Relaxed structures from a DFT study of Zr at the coincidence interface of Rh(111) with N-terminated TiN(111)

They can include metastable forms and reference structures, such as a clean host or a free molecule. Learned potentials proposed many of the starting structures, and made any amorphous part.

A slab (N52Rh95Ti39Zr), relaxed in r2SCAN with the first 42 atoms held:
187
Lattice="10.7495 0 0 -5.3747 9.3093 0 0 0 32.72" pbc="T T F"
Ti 4.55 0.288 12.48
Ti 7.422 0.958 12.477
Ti -0.469 1.658 12.48
Ti 2.421 2.4 12.529
Ti 5.373 3.112 12.477
Ti 8.263 3.81 12.477
Ti 0.378 4.551 12.488
Ti 3.299 5.223 12.488
Ti 6.228 5.936 12.48
Ti -1.627 6.724 12.529
Ti 1.257 7.416 12.488
Ti 4.141 8.067 12.529
Ti -3.73 8.833 12.622
N 0.759 2.892 13.415
N 3.698 3.566 13.418
N -1.256 5.034 13.418
N 1.645 5.73 13.367
N 4.545 6.382 13.415
N -0.37 7.916 13.415
N 2.493 8.59 13.418
N 2.907 0.768 13.537
N 5.789 1.435 13.547
N 8.667 2.158 13.547
N 6.601 4.289 13.547
N -3.284 7.118 13.537
N 5.31 9.304 13.537
Rh 4.339 1.011 15.246
Rh 9.76 1.114 15.246
Rh 6.96 5.757 15.246
Rh 1.761 1.071 15.317
Rh 6.95 1.084 15.296
Rh 8.39 3.339 15.296
Rh 0.394 3.373 15.324
Rh 3.078 3.438 15.32
Rh 5.717 3.459 15.296
Rh -1.057 5.635 15.32
Rh 1.645 5.73 15.347
Rh 4.311 5.826 15.324
Rh -2.448 7.959 15.317
Rh 0.228 7.992 15.324
Rh 2.913 8.118 15.32
Rh 5.621 8.16 15.317
N 10.744 -0.001 6.518
N 2.882 0.715 6.518
N 5.777 1.432 6.506
N 8.675 2.148 6.506
N 0.817 2.861 6.507
N 3.711 3.579 6.506
N 6.607 4.301 6.506
N -1.251 5.017 6.507
N 1.645 5.73 6.5
N 4.543 6.448 6.507
N -3.317 7.166 6.518
N -0.426 7.881 6.507
N 2.475 8.595 6.507
Ti 9.091 0.48 7.276
Ti 1.231 1.195 7.286
Ti 4.124 1.907 7.276
Ti 7.02 2.627 7.264
Ti -0.835 3.346 7.268
Ti 2.057 4.058 7.265
Ti 4.949 4.774 7.268
Ti -2.906 5.494 7.276
Ti -0.009 6.209 7.265
Ti 2.887 6.923 7.265
Ti 5.779 7.639 7.286
Ti -2.076 8.356 7.286
Ti 0.82 9.07 7.268
N 4.533 0.24 8.817
N 7.434 0.955 8.805
N -0.419 1.667 8.817
N 2.467 2.384 8.816
N 5.364 3.104 8.804
N 8.261 3.822 8.805
N 0.406 4.534 8.805
N 3.3 5.255 8.805
N 6.196 5.974 8.817
N -1.664 6.691 8.817
N 1.229 7.401 8.805
N 4.132 8.115 8.817
N -3.73 8.833 8.833
Ti 5.792 1.431 9.93
Ti 8.669 2.162 9.93
Ti 0.806 2.869 9.93
Ti 3.711 3.556 9.934
Ti 6.597 4.288 9.93
Ti -1.271 5.028 9.933
Ti 1.645 5.729 9.909
Ti 4.541 6.434 9.93
Ti -0.413 7.887 9.93
Ti 2.494 8.605 9.933
Ti 10.748 0 9.968
Ti 2.881 0.712 9.969
Ti -3.319 7.17 9.968
N -0.842 3.339 11.145
N 2.057 4.056 11.124
N 4.96 4.772 11.145
N -0.011 6.211 11.125
N 2.889 6.924 11.124
N 0.817 9.08 11.145
N 9.083 0.484 11.16
N 1.233 1.186 11.186
N 4.132 1.912 11.16
N 7.019 2.627 11.16
N -2.906 5.486 11.16
N 5.786 7.645 11.185
N -2.084 8.358 11.185
Rh 0.306 0.336 17.49
Rh 3.021 0.278 17.482
Rh 5.676 0.285 17.488
Rh 8.351 0.323 17.484
Rh -1.027 2.634 17.484
Rh 1.681 2.634 17.5
Rh 4.36 2.63 17.488
Rh 7.021 2.627 17.51
Rh -2.394 4.931 17.49
Rh 0.309 4.949 17.509
Rh 2.991 4.966 17.509
Rh 5.667 4.965 17.486
Rh -1.054 7.248 17.506
Rh -3.759 7.267 17.481
Rh 1.638 7.281 17.509
Rh 4.31 7.314 17.501
Rh 0.306 1.847 19.68
Rh 3.006 1.855 19.664
Rh 5.677 1.851 19.682
Rh 8.354 1.86 19.657
Rh -1.042 4.178 19.687
Rh 1.647 4.174 19.697
Rh 4.336 4.179 19.687
Rh 7.021 4.18 19.683
Rh -2.39 6.509 19.691
Rh 0.299 6.509 19.697
Rh 2.994 6.512 19.698
Rh 5.681 6.495 19.656
Rh -3.729 8.834 19.683
Rh -1.048 8.836 19.682
Rh 1.648 8.837 19.686
Rh 4.338 8.838 19.691
Rh 1.657 1.084 21.877
Rh 4.337 1.075 21.892
Rh 7.025 1.08 21.895
Rh 9.702 1.088 21.876
Rh 0.303 3.396 21.897
Rh 2.993 3.403 21.895
Rh 5.679 3.402 21.895
Rh 8.365 3.407 21.895
Rh -1.043 5.731 21.897
Rh 1.651 5.731 21.898
Rh 4.334 5.729 21.891
Rh 7.019 5.731 21.892
Rh 5.679 8.049 21.878
Rh -2.393 8.065 21.901
Rh 0.308 8.063 21.894
Rh 3.003 8.068 21.901
Rh 3.011 0.302 24.085
Rh 5.679 0.302 24.073
Rh 8.348 0.305 24.084
Rh -1.05 2.65 24.083
Rh 1.657 2.647 24.084
Rh 4.336 2.627 24.073
Rh 7.02 2.631 24.074
Rh -2.387 4.959 24.075
Rh 0.302 4.96 24.078
Rh 2.992 4.955 24.078
Rh 5.677 4.954 24.072
Rh -3.721 7.266 24.085
Rh -1.039 7.285 24.073
Rh 1.649 7.286 24.078
Rh 4.325 7.265 24.083
Zr 0.304 0.303 24.175
Rh 2.983 1.846 26.233
Rh 8.379 1.848 26.236
Rh 5.682 1.854 26.222
Rh -1.044 4.195 26.235
Rh 1.655 4.194 26.233
Rh 4.337 4.181 26.222
Rh 7.026 4.18 26.223
Rh -2.372 6.497 26.232
Rh 0.306 6.509 26.227
Rh 2.985 6.497 26.234
Rh 5.681 6.521 26.234
Rh -1.021 8.834 26.232
Rh 1.636 8.836 26.234
Rh 0.306 1.887 26.309
Rh -3.696 8.819 26.309
Rh 4.309 8.821 26.31

A slab (N52Rh95Ti39Zr), relaxed in r2SCAN with the first 42 atoms held:
187
Lattice="10.7495 0 0 -5.3747 9.3093 0 0 0 32.72" pbc="T T F"
Ti 4.55 0.288 12.48
Ti 7.422 0.958 12.477
Ti -0.469 1.658 12.48
Ti 2.421 2.4 12.529
Ti 5.373 3.112 12.477
Ti 8.263 3.81 12.477
Ti 0.378 4.551 12.488
Ti 3.299 5.223 12.488
Ti 6.228 5.936 12.48
Ti -1.627 6.724 12.529
Ti 1.257 7.416 12.488
Ti 4.141 8.067 12.529
Ti -3.73 8.833 12.622
N 0.759 2.892 13.415
N 3.698 3.566 13.418
N -1.256 5.034 13.418
N 1.645 5.73 13.367
N 4.545 6.382 13.415
N -0.37 7.916 13.415
N 2.493 8.59 13.418
N 2.907 0.768 13.537
N 5.789 1.435 13.547
N 8.667 2.158 13.547
N 6.601 4.289 13.547
N -3.284 7.118 13.537
N 5.31 9.304 13.537
Rh 4.339 1.011 15.246
Rh 9.76 1.114 15.246
Rh 6.96 5.757 15.246
Rh 1.761 1.071 15.317
Rh 6.95 1.084 15.296
Rh 8.39 3.339 15.296
Rh 0.394 3.373 15.324
Rh 3.078 3.438 15.32
Rh 5.717 3.459 15.296
Rh -1.057 5.635 15.32
Rh 1.645 5.73 15.347
Rh 4.311 5.826 15.324
Rh -2.448 7.959 15.317
Rh 0.228 7.992 15.324
Rh 2.913 8.118 15.32
Rh 5.621 8.16 15.317
Zr 7.436 0.957 5.256
N 5.884 1.403 6.391
N 8.599 2.073 6.394
N 2.447 8.701 6.397
N 10.721 0.01 6.54
N 2.906 0.728 6.489
N 0.799 2.863 6.478
N 3.72 3.563 6.476
N 6.61 4.278 6.528
N -1.25 4.992 6.48
N 1.655 5.748 6.473
N 4.521 6.462 6.481
N -3.317 7.167 6.489
N -0.405 7.897 6.532
Ti 1.256 1.209 7.292
Ti 4.118 1.915 7.301
Ti -0.825 3.352 7.297
Ti 2.058 4.059 7.26
Ti 4.929 4.786 7.277
Ti -2.898 5.508 7.29
Ti -0.009 6.185 7.276
Ti 2.885 6.914 7.293
Ti 5.787 7.626 7.299
Ti -2.094 8.356 7.3
Ti 9.204 0.449 7.525
Ti 6.993 2.741 7.518
Ti 0.734 8.993 7.517
N 0.403 4.533 8.744
N 3.301 5.261 8.746
N 4.542 0.254 8.768
N 7.434 0.956 8.828
N -0.424 1.677 8.769
N 2.471 2.382 8.753
N 5.358 3.095 8.751
N 8.271 3.811 8.752
N 6.192 5.985 8.786
N -1.671 6.682 8.785
N 1.24 7.401 8.757
N 4.116 8.115 8.765
N -3.717 8.832 8.801
Ti 0.822 2.838 9.927
Ti 3.738 3.58 9.927
Ti -1.299 5 9.931
Ti 1.616 5.731 9.905
Ti 4.539 6.468 9.93
Ti 2.912 0.701 9.959
Ti 5.804 1.434 9.987
Ti 8.658 2.148 9.988
Ti 6.595 4.304 9.965
Ti -3.317 7.168 9.969
Ti -0.431 7.87 9.968
Ti 2.484 8.622 9.989
Ti -5.357 9.306 9.998
N -0.832 3.342 11.142
N 2.054 4.055 11.107
N 4.949 4.778 11.147
N -0.009 6.203 11.124
N 2.887 6.912 11.119
N 9.092 0.478 11.178
N 1.243 1.192 11.186
N 4.125 1.92 11.156
N 7.019 2.636 11.179
N -2.901 5.494 11.167
N 5.791 7.642 11.191
N -2.09 8.357 11.19
N 0.811 9.071 11.162
Rh 0.304 0.335 17.485
Rh 3.018 0.279 17.485
Rh 5.674 0.287 17.485
Rh 8.347 0.322 17.487
Rh -1.03 2.631 17.485
Rh 1.683 2.631 17.502
Rh 4.361 2.628 17.486
Rh 7.02 2.626 17.509
Rh -2.398 4.928 17.487
Rh 0.308 4.946 17.505
Rh 2.991 4.962 17.506
Rh 5.666 4.963 17.488
Rh -1.057 7.247 17.504
Rh -3.762 7.265 17.496
Rh 1.636 7.28 17.505
Rh 4.31 7.312 17.504
Rh 0.302 1.847 19.675
Rh 2.99 1.848 19.685
Rh 5.675 1.85 19.676
Rh 8.364 1.85 19.677
Rh -1.043 4.175 19.68
Rh 1.645 4.173 19.698
Rh 4.332 4.174 19.68
Rh 7.019 4.178 19.677
Rh -2.388 6.503 19.695
Rh 0.299 6.505 19.691
Rh 2.989 6.506 19.691
Rh 5.675 6.505 19.686
Rh -3.73 8.837 19.688
Rh -1.048 8.833 19.675
Rh 1.644 8.834 19.681
Rh 4.335 8.835 19.686
Rh 1.646 1.075 21.882
Rh 4.333 1.073 21.884
Rh 7.022 1.075 21.887
Rh 9.71 1.08 21.884
Rh 0.304 3.407 21.89
Rh 2.985 3.402 21.894
Rh 5.673 3.399 21.887
Rh 8.364 3.403 21.887
Rh -1.044 5.728 21.882
Rh 1.645 5.723 21.894
Rh 4.331 5.726 21.879
Rh 7.017 5.723 21.895
Rh -2.383 8.057 21.898
Rh 0.306 8.053 21.884
Rh 2.988 8.055 21.887
Rh 5.671 8.057 21.897
Rh 0.306 0.305 24.058
Rh 2.981 0.303 24.058
Rh 5.676 0.297 24.059
Rh 8.365 0.298 24.06
Rh -1.031 2.634 24.064
Rh 4.317 2.629 24.066
Rh 7.018 2.625 24.061
Rh 1.642 2.656 24.111
Rh 0.327 4.937 24.116
Rh 2.958 4.934 24.115
Rh -2.383 4.957 24.058
Rh 5.664 4.953 24.057
Rh -3.734 7.28 24.063
Rh -1.042 7.273 24.057
Rh 1.645 7.265 24.069
Rh 4.329 7.271 24.058
Rh 0.283 1.823 26.196
Rh 3.007 1.82 26.196
Rh 5.678 1.849 26.218
Rh 8.363 1.85 26.218
Rh -1.075 4.176 26.197
Rh 4.366 4.173 26.197
Rh 7.02 4.175 26.215
Rh -2.383 6.501 26.212
Rh 0.287 6.532 26.196
Rh 3.006 6.533 26.197
Rh 5.673 6.5 26.212
Rh -3.729 8.835 26.212
Rh -1.042 8.832 26.214
Rh 1.645 8.832 26.218
Rh 4.333 8.832 26.215

A slab (N52Rh95Ti39Zr), relaxed in r2SCAN with the first 42 atoms held:
187
Lattice="10.7495 0 0 -5.3747 9.3093 0 0 0 32.72" pbc="T T F"
Ti 4.55 0.288 12.48
Ti 7.422 0.958 12.477
Ti -0.469 1.658 12.48
Ti 2.421 2.4 12.529
Ti 5.373 3.112 12.477
Ti 8.263 3.81 12.477
Ti 0.378 4.551 12.488
Ti 3.299 5.223 12.488
Ti 6.228 5.936 12.48
Ti -1.627 6.724 12.529
Ti 1.257 7.416 12.488
Ti 4.141 8.067 12.529
Ti -3.73 8.833 12.622
N 0.759 2.892 13.415
N 3.698 3.566 13.418
N -1.256 5.034 13.418
N 1.645 5.73 13.367
N 4.545 6.382 13.415
N -0.37 7.916 13.415
N 2.493 8.59 13.418
N 2.907 0.768 13.537
N 5.789 1.435 13.547
N 8.667 2.158 13.547
N 6.601 4.289 13.547
N -3.284 7.118 13.537
N 5.31 9.304 13.537
Rh 4.339 1.011 15.246
Rh 9.76 1.114 15.246
Rh 6.96 5.757 15.246
Rh 1.761 1.071 15.317
Rh 6.95 1.084 15.296
Rh 8.39 3.339 15.296
Rh 0.394 3.373 15.324
Rh 3.078 3.438 15.32
Rh 5.717 3.459 15.296
Rh -1.057 5.635 15.32
Rh 1.645 5.73 15.347
Rh 4.311 5.826 15.324
Rh -2.448 7.959 15.317
Rh 0.228 7.992 15.324
Rh 2.913 8.118 15.32
Rh 5.621 8.16 15.317
N 10.744 -0.001 6.518
N 2.882 0.715 6.518
N 5.777 1.433 6.506
N 8.675 2.148 6.506
N 0.817 2.861 6.507
N 3.711 3.579 6.507
N 6.607 4.301 6.506
N -1.251 5.017 6.506
N 1.645 5.73 6.5
N 4.543 6.448 6.507
N -3.317 7.166 6.517
N -0.426 7.881 6.507
N 2.475 8.595 6.507
Ti 9.091 0.479 7.276
Ti 1.231 1.195 7.285
Ti 4.124 1.907 7.276
Ti 7.02 2.627 7.264
Ti -0.835 3.346 7.268
Ti 2.057 4.058 7.265
Ti 4.949 4.774 7.268
Ti -2.906 5.494 7.276
Ti -0.009 6.209 7.264
Ti 2.887 6.923 7.265
Ti 5.779 7.639 7.285
Ti -2.076 8.356 7.285
Ti 0.82 9.07 7.268
N 4.533 0.24 8.817
N 7.434 0.955 8.804
N -0.419 1.667 8.817
N 2.467 2.384 8.817
N 5.364 3.104 8.805
N 8.26 3.822 8.805
N 0.406 4.534 8.805
N 3.3 5.255 8.805
N 6.195 5.973 8.817
N -1.664 6.691 8.816
N 1.229 7.401 8.805
N 4.132 8.115 8.816
N -3.73 8.833 8.833
Ti 5.792 1.431 9.93
Ti 8.669 2.162 9.93
Ti 0.806 2.869 9.93
Ti 3.71 3.556 9.933
Ti 6.597 4.288 9.93
Ti -1.271 5.028 9.933
Ti 1.645 5.73 9.908
Ti 4.542 6.435 9.93
Ti -0.414 7.887 9.93
Ti 2.495 8.606 9.934
Ti 10.748 0 9.969
Ti 2.88 0.712 9.969
Ti -3.319 7.17 9.968
N -0.842 3.339 11.145
N 2.057 4.056 11.125
N 4.96 4.772 11.145
N -0.011 6.21 11.125
N 2.889 6.924 11.124
N 0.817 9.08 11.146
N 9.082 0.483 11.16
N 1.233 1.186 11.186
N 4.132 1.912 11.16
N 7.02 2.627 11.16
N -2.906 5.486 11.16
N 5.786 7.645 11.185
N -2.084 8.358 11.185
Rh 0.304 0.337 17.485
Rh 3.019 0.281 17.485
Rh 5.675 0.286 17.487
Rh 8.349 0.322 17.488
Rh -1.029 2.632 17.487
Rh 1.681 2.633 17.505
Rh 4.36 2.629 17.487
Rh 7.02 2.626 17.511
Rh -2.397 4.928 17.486
Rh 0.309 4.946 17.508
Rh 2.991 4.962 17.508
Rh 5.665 4.962 17.486
Rh -1.055 7.247 17.504
Rh -3.761 7.267 17.499
Rh 1.636 7.28 17.507
Rh 4.31 7.311 17.503
Rh 0.3 1.849 19.678
Rh 2.991 1.85 19.687
Rh 5.676 1.849 19.679
Rh 8.363 1.85 19.679
Rh -1.043 4.175 19.683
Rh 1.645 4.174 19.705
Rh 4.331 4.173 19.682
Rh 7.018 4.175 19.676
Rh -2.39 6.505 19.689
Rh 0.301 6.506 19.694
Rh 2.987 6.508 19.693
Rh 5.677 6.507 19.679
Rh -3.731 8.834 19.682
Rh -1.046 8.835 19.675
Rh 1.644 8.836 19.684
Rh 4.331 8.838 19.685
Rh 1.646 1.064 21.864
Rh 4.332 1.074 21.89
Rh 7.022 1.075 21.896
Rh 9.711 1.081 21.89
Rh 0.303 3.407 21.9
Rh 2.986 3.403 21.903
Rh 5.672 3.4 21.893
Rh 8.365 3.404 21.893
Rh -1.055 5.735 21.864
Rh 1.645 5.725 21.903
Rh 4.341 5.732 21.86
Rh 7.016 5.727 21.884
Rh -2.386 8.056 21.887
Rh 0.305 8.052 21.889
Rh 2.988 8.054 21.893
Rh 5.674 8.056 21.887
Rh 0.31 0.3 24.052
Rh 2.979 0.296 24.053
Rh 5.671 0.295 24.07
Rh 8.37 0.296 24.072
Rh -1.031 2.635 24.078
Rh 1.643 2.639 24.119
Rh 4.318 2.629 24.079
Rh 7.019 2.632 24.072
Rh 0.311 4.947 24.124
Rh 2.974 4.944 24.123
Rh -2.387 4.963 24.054
Rh 5.668 4.96 24.052
Rh -3.734 7.281 24.075
Rh -1.049 7.274 24.052
Rh 1.646 7.267 24.083
Rh 4.336 7.272 24.052
Rh 0.262 1.82 26.233
Rh 3.03 1.818 26.233
Rh 5.682 1.848 26.227
Rh 8.36 1.85 26.227
Rh -1.089 4.157 26.235
Rh 4.381 4.157 26.233
Rh 7.02 4.181 26.239
Rh -2.378 6.5 26.215
Rh 5.67 6.498 26.215
Rh 0.296 6.556 26.233
Rh 2.998 6.556 26.235
Rh -3.728 8.841 26.215
Rh -1.046 8.83 26.237
Rh 1.645 8.837 26.227
Rh 4.337 8.831 26.237
Zr 1.645 4.179 26.459
